DFT results

compound	functional	remark	static k value
amorphous Ge35Sb14Se29Te22	r2SCAN	a learned potential made the glass	29.051